First-principles data

crystal  case  method  remark  principal value of A(⁶⁹Ga) closest to zero [MHz]  gallium-69 hyperfine parameter along the principal axis of second-strongest coupling [MHz]  principal value of A(⁶⁹Ga) with the greatest magnitude [MHz]
α-GaN  Si_Ga-Li_Ga complex, charge 0, spin 1/2, about Cs symmetry, nucleus: Ga with 4 N at 1.93 to 1.96 Å, 1.94 Å from the atom with the most spin, mean of 2 alike  HSE06  the isotropic part lacks core polarization  -93.5  -94.5  -95.0